OH-terminated amorphous SiO₂ (4.1 OH nm⁻²), reaction O-H* + Ru(EtCp)2 → O-Ru(EtCp)* + EtCpH (Ru(EtCp)2 = bis(ethylcyclopentadienyl)ruthenium) at a full inhibitor layer of trimethoxy(phenyl)silane (bound by SiPh(OMe)3 + H* → SiC8H11O2* + CH4O; 2.1 per nm²), 1.45 nm² cell, gas at 10 Pa; transition-state theory on HSE06-D3(BJ)//r2SCAN+rVV10 (remark: not checked against measurements; one patch of a glass that a learned potential made; the slab has a lower form; with estimated vibrations); kB T² d ln k/dT for the reaction from the adsorbed state at 250 °C: 3.22 eV; log k (base 10, k in s⁻¹) for the surface reaction from the adsorbed state at 250 °C: -20.0; log kb (base 10, backward reaction, s⁻¹) at 250 °C: 5.5; log10 of the probability of reaction per gas-surface collision at 250 °C: -31.9